First-principles data

1. fully strained Al0.25Ga0.75N epilayer on GaN(0001), Ga atom (bonded to 3 N at 1.95 to 2.00 Å; 1.9 Å from the defect's centre; 6.3 Å into the GaN from the interface at the Ga face (0001) of GaN) at an N vacancy (charge 0; spin moment 1 μB; 6.2 Å into the GaN from the interface at the N face (000-1) of GaN) in a stack: HSE06 (remark: one small model of the interface; the alloy is an ordered stand-in) intrinsic-atomic-orbital (IAO) charge of Ga (ground state) 0.63 e